DFT results

r²SCAN predicts that Sr2MgNSb in P4/mmm, No. 123 (remark: doubtful: the cell and its end members may not have kept one structure) has an excess enthalpy over a mechanical mixture of Pm-3m Sr3NSb and Pm-3m Mg3NSb of 34.90 meV per atom. PBE0-1/3 predicts that SrMg5N2Sb2 in I4/mmm, No. 139 (remark: doubtful: it includes the strain energy of another functional's geometry) has an excess enthalpy over a mechanical mixture of Pm-3m Sr3NSb and Pm-3m Mg3NSb of 81.07 meV per atom.